[r2SCAN] cubic Al3Cu (Pm-3m, #221) (remark: doubtful): energy of mixing from Cu and Al in the Fm-3m structure = -35.39 meV/atom